DFT results

Compound, Space group, Case, Functional, Remark, Result, experiment
CsCl-type nickel monoaluminide, -, -, RPBE//rev-vdW-DF2, -, formation energy -0.64 eV per atom, "formation enthalpy = -118.5 kJ/mol, or -0.6141 eV/atom (β)"
bare copper(111), -, "reaction Hf(NEtMe)4 → C12H31HfN4* + H* (by C-H scission; Hf(NEtMe)4 = tetrakis(ethylmethylamido)hafnium) at a full inhibitor layer of ethanol (bound by EtOH → C2H5O* + ½ H2; 4.7 per nm²), 1.48 nm² slab cell, gas phase at 10 Pa", transition-state theory on r2SCAN+rVV10, "not checked against measurements; an unconfirmed saddle; the inhibitors move aside, over an unknown barrier; with estimated vibrations", log10 of the prefactor of the reaction from the adsorbed state in s⁻¹ (250 °C) 12.4; log10 of the rate constant of the reaction from the adsorbed state in s⁻¹ (250 °C) -1.8, -
yttrium hexaboride (YB₆), "Pm3̄m, No. 221", geometry optimized at the r²SCAN level, HSE06 + Boltzmann transport with a constant mean free path, the same calculation in r2SCAN missed its lab check, apparent carrier density from the size of the mean Hall coefficient at 295 K 3.90 ×10²² cm⁻³; Hall mobility at 295 K per nm of mean free path 1.01 cm²/(V s), -
cubic diamond (carbon), -, substitutional Mg dopant, hybrid DFT (HSE06), -, highest stable charge 1 e; lowest stable charge -2 e, -
the aqueous reaction H2O2 + Y(OH)2(OSi(OH)3)(H2O) → Y(OH)2(OOH)(H2O) + Si(OH)4, -, "undissociated molecules at 1 mol/L in pure water, no explicit solvent", ωB97M-V/SMD//B3LYP-D4, checked against only a few measurements, Gibbs energy of reaction at 25 °C 9.6 kJ/mol; electronic energy of reaction 22.8 kJ/mol, -
gaseous GeEt2, -, -, PBE0-D3(BJ), -, dipole moment 1.01 D; HOMO energy -5.94 eV; computed HOMO-LUMO gap 3.78 eV; zero-point energy 336.1 kJ/mol; standard entropy at 298 K 374 J/(mol K); harmonic wavenumber of the strongest infrared band 3034 cm-1, -
trinickel silicide (Ni₃Si), "Pm3̄m, No. 221", vacancy on the Ni sublattice, RPBE, the same calculation in r2SCAN missed its lab check on diffusion in compounds; uses lower magnetic states in which it wasn't relaxed, "migration barrier 0.97 eV; activation energy of diffusion, formation plus migration (stoichiometric crystal at 300 °C) 2.30 eV", -
OH-terminated amorphous SiO₂ (4.1 OH nm⁻²), -, "reaction [C4H12NSi]* + Mo(cht)(CO)3 → [C4H12NSi]Mo(cht)(CO)2* + CO (Mo(cht)(CO)3 = tricarbonyl(cycloheptatriene)molybdenum) at a full inhibitor layer of bis(dimethylamino)dimethylsilane (bound by SiMe2(NMe2)2 + H* → SiC4H12N* + C2H7N; 2.1 per nm²), 1.45 nm² slab cell, gas phase at 10 Pa", transition-state theory on HSE06-D3(BJ)//r2SCAN+rVV10, "not checked against measurements; from a constrained structure, not a true saddle; one patch of a glass that a learned potential made; the reference layer relaxed to a lower form; the slab has a lower form; with estimated vibrations", "log10 of the net rate per site in s⁻¹, ignoring competing reactions (150 °C) -10.5; log10 of the net rate per site in s⁻¹, ignoring competing reactions (250 °C) -8.8; log10 of the net rate per site in s⁻¹, ignoring competing reactions (350 °C) -7.6", -